Calculated properties

formula  symmetry  theory  formation energy [eV/atom]
ScAl3CO4  R3m  DFT (r2SCAN)  -2.50
InThNSe₂  #11  DFT (r2SCAN)  -1.44